Computed values

r2SCAN+rVV10 run on K2TiS3 (Cmcm) finished: magnetic moment = 0.0 μB/atom
r2SCAN run on Mn3Co4Si (I4/mmm) finished: root-mean-square Fermi velocity = 2.47 10⁵ m/s, plasma frequency along a = 2.78 eV, plasma frequency along b = 2.78 eV, plasma frequency along c = 2.94 eV
r2SCANh run on Bi4Ge5RuO18 (P1) finished: formation energy = -1.5 eV/atom
r2SCAN+rVV10 run on Pr3RhTe4 (R3m) finished: volume = 34 Å³/atom
r2SCAN run on Hf2ZrN4 (I-42d) finished: magnetic moment = 0.0 μB/atom
r2SCAN+rVV10 run on Tl4Au3Te4 (C2/m) finished: volume = 30 Å³/atom
r2SCAN+rVV10 run on LiRa2BiSe (P63/mmc) finished: density = 6.70 g/cm³, energy above competing phases = 8 meV/atom, cohesive energy = 3.49 eV/atom
HSE06 run on Li3LaN2 (P-3m1) finished: computed band gap = 2.3 eV
r2SCAN run on Na6Sn2(BO3)4(SO4) (Fd-3) finished: magnetic moment = 0.0 μB/atom
r2SCAN run on Ga2Si2O7 (P21/c) finished: shear modulus = 67 GPa, Young's modulus = 176 GPa
vdW-DF-cx run on W4As3S8 (P-3) finished: magnetic moment = 0.0 μB/atom
HSE06 run on Pr2TeSe2 (I-42d) (remark: 4f levels left out) finished: computed band gap = 1.9 eV